Calculated properties

La4PSeS2 [I-4m2, No. 119]
functional: DFT (LDA)
remark: doubtful: it includes the strain energy of another functional's geometry
mixing energy relative to La4PSe3 and La4PS3 in the I4/mmm structure: 8.040 meV/atom